compound	space group	method	remark	result
MgCdHgTe3	Imm2	r2SCAN meta-GGA	-	hole conductivity effective mass (directional harmonic mean) 0.230 m_0
Zr4Rh4BiSb3	P-43m	DFT-LDA	-	hole conductivity effective mass (directional harmonic mean) 0.422 m_0; enthalpy of mixing ΔH_mix from the F-43m end members ZrRhSb and ZrRhBi 1.743 meV per atom
Sc2InAlN4	P3m1	MGGAC	-	hole conductivity effective mass (directional harmonic mean) 0.675 m_0
LaScCN2O2	P3m1	DFT (PBEsol)	doubtful	hole conductivity effective mass (directional harmonic mean) 1.351 m_0
LaLu3O4F4	Imm2	r2SCAN+D3(BJ)-ATM	doubtful	hole conductivity effective mass (directional harmonic mean) 3.328 m_0
CsVOBr4	C2	r2SCAN meta-GGA	doubtful	hole conductivity effective mass (directional harmonic mean) 2.991 m_0
SrSnSe2	Cm	mBJ	-	hole conductivity effective mass (directional harmonic mean) 0.170 m_0
IrTeI	P3m1	DFT-LDA	-	hole conductivity effective mass (directional harmonic mean) 0.609 m_0
ZnSc4P4S	R3m	r2SCAN meta-GGA	-	hole conductivity effective mass (directional harmonic mean) 2.428 m_0
Y2H2Se3S	Pm	rVV10	-	hole conductivity effective mass (directional harmonic mean) 0.522 m_0; VRH shear modulus G 17.13 GPa; aggregate Young's modulus Y (VRH) 42.62 GPa; frequency of the highest optical mode at Γ in the computed cell 2250 cm-1; enthalpy of mixing ΔH_mix from the Pmn21 end members YHSe2 and YHS2 11.16 meV per atom; Poisson's ratio (Voigt–Reuss–Hill average) 0.244
RbZnP	P-6m2	DFT (PBEsol)	-	hole conductivity effective mass (directional harmonic mean) 0.241 m_0; VRH shear modulus G 27.14 GPa; aggregate Young's modulus Y (VRH) 66.41 GPa; C11 112.9 GPa; C12 33.15 GPa
BiSbSTe2	Cm	DFT-LDA	-	hole conductivity effective mass (directional harmonic mean) 0.254 m_0
ordered Cd0.6Zn0.4S0.2Te0.8	R3m	DFT (PBEsol)	-	hole conductivity effective mass (directional harmonic mean) 0.168 m_0; VRH shear modulus G 17.68 GPa; aggregate Young's modulus Y (VRH) 47.15 GPa; C11 73.96 GPa; C12 33.68 GPa
yttrium niobate	C2/m	DFT-LDA	doubtful	hole conductivity effective mass (directional harmonic mean) 8.176 m_0
BaBi2O6	P-31m	DFT (PBEsol)	doubtful	hole conductivity effective mass (directional harmonic mean) 3.990 m_0
ordered Mg0.25Cd0.25Zn0.5Se0.5S0.5	C2	r2SCAN meta-GGA	-	hole conductivity effective mass (directional harmonic mean) 0.422 m_0; frequency of the highest optical mode at Γ in the computed cell 354.3 cm-1; enthalpy of mixing ΔH_mix from the I-42m end members MgCdZn2Se4 and MgCdZn2S4 4.275 meV per atom
half-Heusler yttrium platinum antimonide	-	r2SCAN meta-GGA	-	hole conductivity effective mass (directional harmonic mean) 0.093 m_0
Sc3In2Al2N7	R-3m	DFT (PBEsol)	-	hole conductivity effective mass (directional harmonic mean) 0.571 m_0; VRH shear modulus G 139.7 GPa; aggregate Young's modulus Y (VRH) 344.0 GPa; C11 410.2 GPa; C12 127.3 GPa
CsInC2S6	R-3	r2SCAN meta-GGA	-	hole conductivity effective mass (directional harmonic mean) 1.471 m_0
CsRbLi2Te2	P4mm	TASK	-	hole conductivity effective mass (directional harmonic mean) 0.873 m_0
Rb4CdP2	R-3m	DFT (PBEsol)	-	hole conductivity effective mass (directional harmonic mean) 1.872 m_0; VRH shear modulus G 7.36 GPa; aggregate Young's modulus Y (VRH) 19.09 GPa; C11 27.20 GPa; C12 10.11 GPa
Ca3PbF8	Pm-3m	rMS-RPBEl	-	hole conductivity effective mass (directional harmonic mean) 2.372 m_0; enthalpy of mixing ΔH_mix from the Fm-3m end members CaF2 and PbF2 13.24 meV per atom
GaClBrI	P21/m	HLE16	doubtful	hole conductivity effective mass (directional harmonic mean) 6.163 m_0
ordered Mo0.75W0.25S3	P1	HLE17	-	hole conductivity effective mass (directional harmonic mean) 1.726 m_0